Computed values

- GaTa$_{4}$C$_{3}$ (P6$_{3}$/mmc): r2SCAN lattice parameter a 3.137 Å, length of lattice vector c 23.81 Å
- BiSn$_{5}$Sb$_{4}$ (I4/mmm): v2-sregTM electronic DOS in a window of about ±0.2 eV centered on the Fermi energy 0.549 states/eV per atom